With DFT (r2SCAN), we obtain for the Cu<sub>3</sub>O<sub>5</sub>Sr<sub>2</sub>(100) surface (space group Cmmm) (7.8 Å thick film) a density of electronic states g(E) within roughly 0.2 eV on either side of the Fermi level of 0.732 states/eV per atom. Calculations on the LaPdRuSi<sub>2</sub>(100) surface (space group I-4m2) (12.3 Å thick film) with DFT (r2SCAN) yield a density of electronic states g(E) within roughly 0.2 eV on either side of the Fermi level of 0.437 states/eV per atom.